First-principles data

compound; theory; remark; activation barrier from the separately adsorbed reactants [eV]
reaction CH2C(C)CHO* + O* → CH2C(C)CO* + OH* on the Ru(10-15) surface; optB88-vdW//rev-vdW-DF2; the same calculation in rev-vdW-DF2 missed its lab check; 1.91
reaction CH3CH2C(O)CHCHCCHCH* + O* → CH3CH2C(O)CCHCCHCH* + OH* on the Mo(110) surface; r2SCAN+rVV10//rev-vdW-DF2; the same calculation in rev-vdW-DF2 missed its lab check; 1.46